[r²SCAN+rVV10] CsAg₂Br₂F in No. 11: cell volume per atom = 25.1 Å³/atom
[r2SCAN] ZnAlCr4S8 in F-43m: relative change in magnetic moment per unit volumetric strain, (dM/M)/(dV/V) = 0.49, bulk modulus under hydrostatic loading = 93.1 GPa
[r2SCAN] RhIrAl₂ intermetallic in No. 123: worst-axis resistivity scaling figure of merit ρ0 × λ = 20.3 ×10⁻¹⁶ Ω m²
[r2SCAN] Pr₃Cu₄Sn₄ intermetallic in No. 71: unscreened free-electron (Drude) plasma energy = 2.94 eV, smallest principal value of unscreened ħω_p = 2.42 eV, lowest plasmon excitation energy = 13.63 eV, solar absorptivity of the opaque material = 50 %, light transmittance τv of a 10 nm layer = 24 %, width of the photon-energy range with hyperbolic dispersion = 0.00 eV
[r²SCAN+rVV10] BaAg6Bi2 in P4/mmm: reflectance (λ = 450 nm) = 52 %, reflectance (λ = 550 nm) = 46 %, reflectance (λ = 633 nm) = 45 %, reflectance (λ = 650 nm) = 45 %
[r²SCAN+U+rVV10] C6H14Cr3N2O10 in P-1: net magnetization = 0.00 μB per atom
[r2SCAN] NbW₂ intermetallic in No. 164: B0 = 269 GPa
[r2SCAN] Rh₂Pt₃Sn intermetallic in No. 70: Pt–Pt nearest-neighbor distance = 2.75 Å, first-neighbor distance r(Rh–Pt) = 2.77 Å, first-neighbor distance r(Rh–Sn) = 2.77 Å